First-principles data

With r²SCAN+rVV10, we obtain for a surface Co atom (bonded to 9 Co, and to O of the adsorbate; 0.1 Å above the adsorbate-free surface's top heavy atom; one of 3 alike) beside reacted N2O (split into N2 (on Co) and O (on Co)) on bare Co(0001) (coverage 1.19 per nm²) (remark: other products may be lower) a shortest bond length Co-Co of 2.41 Å, a longest bond length Co-Co of 2.57 Å and a bond length Co-O (to the adsorbate) of 1.85 Å.